Simulation summary

V3Al [Pm-3n] | r2SCAN+SOC | D(E) averaged from about 0.2 eV below to about 0.2 eV above E$_F$: 1.819 states/eV per atom